Relaxed structures from a DFT study of the aqueous equilibrium [Bi(C3H4N2)(H2O)7]³⁺ + C3H4N2 ⇌ [Bi(C3H4N2)2(H2O)6]³⁺ + H2O; ligand, in any protonation state: imidazole

They can include metastable forms and fragments. Learned potentials proposed many of the starting structures.

A dissolved species (1 Bi, 6 C, 20 H, 4 N and 6 O atoms, charge +3, singlet), relaxed in B3LYP-D4 in a continuum of water:
37
pbc="F F F"
Bi -0.181 0.013 0.916
C 3.602 -1.266 -1.226
C 2.9 -0.715 -0.188
N 1.551 -0.789 -0.487
C 1.436 -1.373 -1.677
N 2.659 -1.67 -2.147
H 4.667 -1.406 -1.389
H 3.258 -0.275 0.738
H 0.509 -1.582 -2.205
C -2.724 1.472 -2.545
C -2.524 0.897 -1.317
N -1.163 0.866 -1.068
C -0.552 1.41 -2.117
N -1.47 1.783 -3.024
H -3.629 1.683 -3.107
H -3.247 0.51 -0.605
H 0.519 1.543 -2.242
O -2.622 -0.395 1.952
O 1.195 2.052 0.399
O -1.258 2.361 1.711
O 1.703 0.337 2.789
O -1.24 -1.972 -0.206
O 0.616 -2.224 2.238
H 2.849 -2.122 -3.041
H -1.264 2.227 -3.919
H -2.765 0.144 2.746
H -2.767 -1.311 2.239
H 0.678 2.772 0.803
H 2.033 2.025 0.892
H -1.404 2.389 2.67
H -2.134 2.509 1.319
H 1.688 -0.558 3.171
H 1.412 0.927 3.503
H -2.21 -1.899 -0.218
H -1.049 -2.778 0.302
H -0.113 -2.698 2.671
H 1.041 -2.885 1.668

A dissolved species (1 Bi, 6 C, 18 H, 4 N and 5 O atoms, charge +3, singlet), relaxed in B3LYP-D4 in a continuum of water:
34
pbc="F F F"
Bi 0.561 -1.085 -0.066
C -2.381 0.332 3.092
C -1.745 -0.626 2.347
N -0.858 0.004 1.492
C -0.953 1.313 1.713
N -1.864 1.538 2.673
H -3.14 0.263 3.866
H -1.863 -1.707 2.36
H -0.39 2.095 1.21
C -0.729 2.538 -2.399
C -0.952 1.329 -1.796
N 0.236 0.908 -1.225
C 1.158 1.835 -1.476
N 0.601 2.83 -2.183
H -1.386 3.203 -2.952
H -1.862 0.741 -1.727
H 2.2 1.808 -1.166
O 1.105 -2.474 2.146
O -1.758 -1.709 -0.814
O 2.927 -0.98 -1.202
O 2.061 0.383 1.213
O 0.6 -1.754 -2.679
H 2.963 0.376 0.848
H -1.718 -2.401 -1.497
H 0.336 -2.65 2.713
H -0.054 -1.273 -3.213
H 3.546 -1.625 -0.82
H 1.092 3.664 -2.505
H 2.146 0.086 2.136
H -2.124 2.458 3.028
H 1.454 -3.353 1.921
H 2.729 -1.311 -2.096
H -2.336 -2.063 -0.117
H 0.399 -2.693 -2.824

A dissolved species (1 Bi, 6 C, 16 H, 4 N and 4 O atoms, charge +3, singlet), relaxed in B3LYP-D4 in a continuum of water:
31
pbc="F F F"
Bi -0.413 0.89 -1.106
C -1.322 -2.685 1.374
C -1.528 -1.388 0.99
N -0.625 -1.098 -0.021
C 0.11 -2.191 -0.243
N -0.295 -3.159 0.586
H -1.807 -3.299 2.127
H -2.238 -0.654 1.357
H 0.91 -2.288 -0.971
C 2.78 2.394 1.734
C 1.975 2.449 0.626
N 1.17 1.324 0.617
C 1.478 0.602 1.692
N 2.446 1.226 2.383
H 3.546 3.068 2.109
H 1.917 3.204 -0.154
H 1.03 -0.343 1.987
O -2.938 0.372 -1.334
O -1.688 1.84 0.794
O -0.694 -0.62 -3.214
O 1.717 -0.088 -1.89
H 1.688 -0.27 -2.845
H -0.889 -1.553 -3.02
H -1.284 2.642 1.168
H -3.375 1.056 -1.87
H 0.101 -4.099 0.621
H 2.862 0.881 3.248
H -2.603 2.081 0.568
H -3.081 -0.457 -1.821
H 2.498 0.474 -1.743
H -1.447 -0.313 -3.746

A dissolved species (1 Bi, 6 C, 14 H, 4 N and 3 O atoms, charge +3, singlet), relaxed in B3LYP-D4 in a continuum of water:
28
pbc="F F F"
Bi 1.365 0.882 0.532
C -0.161 -1.441 -2.939
C 0.745 -1.196 -1.944
N 0.348 -0.044 -1.283
C -0.772 0.397 -1.864
N -1.095 -0.43 -2.864
H -0.22 -2.232 -3.681
H 1.633 -1.75 -1.658
H -1.339 1.28 -1.582
C -2.265 0.111 3.063
C -1.161 0.825 2.681
N -0.568 0.162 1.619
C -1.291 -0.929 1.365
N -2.32 -0.981 2.223
H -3.002 0.28 3.843
H -0.756 1.752 3.079
H -1.095 -1.668 0.592
O -0.047 2.807 -0.091
O 1.963 -1.404 0.988
O 3.304 0.502 -1.106
H 0.45 3.642 -0.034
H 2.868 -1.616 0.699
H 4.109 0.955 -0.805
H -3.026 -1.717 2.243
H -1.906 -0.318 -3.471
H -0.835 2.932 0.467
H 3.149 0.826 -2.01
H 1.924 -1.624 1.937

A dissolved species (1 Bi, 6 C, 16 H, 4 N and 4 O atoms, charge +3, singlet), relaxed in B3LYP-D4 in a continuum of water:
31
pbc="F F F"
Bi -0.415 0.901 -1.132
C -1.339 -2.645 1.387
C -1.506 -1.336 1.026
N -0.655 -1.079 -0.037
C 0.011 -2.202 -0.314
N -0.386 -3.159 0.533
H -1.805 -3.244 2.164
H -2.152 -0.571 1.443
H 0.757 -2.33 -1.093
C 2.738 2.412 1.756
C 1.92 2.481 0.658
N 1.172 1.318 0.599
C 1.527 0.561 1.634
N 2.47 1.197 2.348
H 3.472 3.105 2.158
H 1.817 3.27 -0.083
H 1.132 -0.42 1.886
O -2.961 0.479 -1.361
O -1.685 1.861 0.761
O -0.766 -0.583 -3.213
O 1.733 -0.058 -1.92
H 1.842 -0.034 -2.886
H -0.231 -1.394 -3.24
H -1.284 2.661 1.141
H -3.319 0.946 -2.134
H -0.034 -4.117 0.536
H 2.911 0.832 3.192
H -2.592 2.105 0.507
H -3.204 -0.453 -1.491
H 2.519 0.382 -1.552
H -1.687 -0.886 -3.273

A dissolved species (1 Bi, 6 C, 16 H, 4 N and 4 O atoms, charge +3, singlet), relaxed in B3LYP-D4 in a continuum of water:
31
pbc="F F F"
Bi -0.414 0.88 -1.107
C -1.302 -2.687 1.39
C -1.511 -1.391 1.004
N -0.623 -1.107 -0.021
C 0.105 -2.202 -0.251
N -0.289 -3.167 0.588
H -1.778 -3.298 2.152
H -2.212 -0.653 1.38
H 0.895 -2.305 -0.991
C 2.766 2.398 1.742
C 1.951 2.458 0.641
N 1.164 1.32 0.619
C 1.493 0.586 1.679
N 2.456 1.213 2.374
H 3.523 3.078 2.122
H 1.874 3.225 -0.126
H 1.064 -0.372 1.962
O -2.937 0.371 -1.349
O -1.691 1.837 0.787
O -0.688 -0.702 -3.167
O 1.725 -0.092 -1.879
H 1.67 -0.336 -2.819
H -1.14 -1.541 -2.973
H -1.268 2.62 1.181
H -3.405 1.13 -1.735
H 0.106 -4.107 0.62
H 2.883 0.862 3.23
H -2.597 2.109 0.562
H -3.071 -0.355 -1.981
H 2.49 0.502 -1.793
H -1.238 -0.272 -3.843

A dissolved species with 12 outer waters (1 Bi, 6 C, 44 H, 4 N and 18 O atoms, charge +3, singlet), relaxed in B3LYP-D4 in a continuum of water:
73
pbc="F F F"
Bi 0.05 0.005 0.363
C 3.731 -1.777 -1.681
C 3.071 -1.162 -0.65
N 1.741 -1.025 -0.998
C 1.594 -1.547 -2.211
N 2.778 -2.007 -2.651
H 4.771 -2.065 -1.81
H 3.453 -0.811 0.304
H 0.67 -1.603 -2.779
C -1.245 1.799 -3.665
C -1.115 0.741 -2.801
N -0.406 1.165 -1.691
C -0.119 2.45 -1.885
N -0.609 2.862 -3.063
H -1.725 1.883 -4.636
H -1.476 -0.277 -2.899
H 0.424 3.097 -1.205
O -2.233 -0.765 1.816
O 1.889 1.629 0.372
O -1.444 2.141 0.969
O 0.552 0.991 3.081
O -1.195 -1.647 -0.934
O 0.949 -2.066 1.755
H 2.936 -2.453 -3.554
H -0.516 3.831 -3.404
H -2.311 -0.149 2.577
H -2.044 -1.662 2.176
H 1.539 2.499 0.715
H 2.624 1.37 0.992
H -1.827 1.993 1.859
H -2.212 2.192 0.341
H 1.257 0.4 3.432
H 0.988 1.839 2.91
H -2.154 -1.422 -0.879
H -1.102 -2.582 -0.597
H 0.155 -2.483 2.168
H 1.344 -2.782 1.204
O -0.129 5.645 -3.339
H -0.902 6.221 -3.457
H 0.516 5.96 -3.993
O 1.824 -4.227 0.27
H 2.435 -4.072 -0.468
H 2.221 -4.951 0.78
O -0.926 -4.158 -0.049
H 0.041 -4.331 -0.035
H -1.344 -4.873 -0.587
O 0.936 5.799 -0.725
H 0.789 6.711 -0.432
H 0.542 5.753 -1.625
O 3.867 1.032 2.108
H 4.666 0.68 1.688
H 3.52 0.297 2.668
O 0.689 3.86 1.25
H 0.722 4.56 0.558
H -0.178 3.408 1.134
O 2.525 -0.851 3.563
H 2.754 -1.366 4.351
H 2.023 -1.452 2.955
O -3.565 2.089 -0.731
H -3.696 1.11 -0.708
H -3.296 2.282 -1.642
O -3.687 -0.641 -0.41
H -4.521 -1.134 -0.411
H -3.33 -0.692 0.516
O -2.108 -6.149 -1.525
H -2.959 -6.431 -1.155
H -2.315 -5.883 -2.435
O -2.057 1.313 3.57
H -2.401 1.657 4.407
H -1.078 1.225 3.666
O -1.406 -3.282 2.453
H -1.588 -3.93 3.15
H -1.364 -3.777 1.596

A dissolved species with 12 outer waters (1 Bi, 6 C, 42 H, 4 N and 17 O atoms, charge +3, singlet), relaxed in B3LYP-D4 in a continuum of water:
70
pbc="F F F"
Bi -0.409 -1.05 0.132
C -2.605 0.057 4.031
C -2.125 -0.831 3.1
N -1.58 -0.114 2.053
C -1.728 1.176 2.345
N -2.343 1.313 3.532
H -3.101 -0.094 4.986
H -2.131 -1.917 3.112
H -1.401 2.012 1.731
C -1.753 2.806 -1.86
C -1.957 1.54 -1.373
N -0.785 1.108 -0.783
C 0.112 2.08 -0.911
N -0.445 3.119 -1.557
H -2.409 3.498 -2.379
H -2.848 0.92 -1.403
H 1.14 2.058 -0.558
O 0.031 -3.065 1.758
O -2.877 -1.693 -0.079
O 1.817 -1.643 -0.948
O 1.136 0.28 1.371
O -0.816 -1.548 -2.406
H 2.097 0.391 1.126
H -3.235 -1.595 -1
H 0.206 -3.85 1.216
H -0.448 -0.835 -2.982
H 2.552 -1.783 -0.303
H 0.03 3.992 -1.782
H 1.128 0.15 2.352
H -2.575 2.216 3.987
H 0.858 -2.923 2.289
H 2.139 -0.987 -1.615
H -3.447 -1.152 0.49
H -1.782 -1.542 -2.594
O 3.789 -2.068 0.922
H 4.465 -2.748 0.786
H 3.331 -2.292 1.769
O 0.158 0.462 -4.011
H -0.346 1.285 -3.917
H 0.161 0.251 -4.979
O -3.562 -1.473 -2.667
H -3.943 -0.636 -2.973
H -4.07 -2.195 -3.119
O 3.892 2.055 -1.335
H 3.371 1.461 -1.928
H 3.361 2.861 -1.252
O -4.941 -3.467 -3.903
H -4.358 -4.076 -4.385
H -5.423 -4.034 -3.281
O 1.548 -0.044 4.014
H 0.971 0.198 4.754
H 2.339 0.556 4.045
O 3.806 1.397 3.663
H 3.859 1.234 2.69
H 3.749 2.359 3.758
O 2.571 0.187 -2.829
H 3.162 -0.178 -3.505
H 1.714 0.367 -3.296
O -2.979 3.756 4.82
H -2.215 4.339 4.954
H -3.623 4.305 4.344
O 2.276 -2.509 3.164
H 2.555 -3.114 3.868
H 2.041 -1.655 3.606
O 0.242 -0.248 -6.635
H -0.631 -0.398 -7.032
H 0.664 0.404 -7.217
O 3.741 0.669 1.008
H 3.877 1.159 0.158
H 4.001 -0.268 0.867
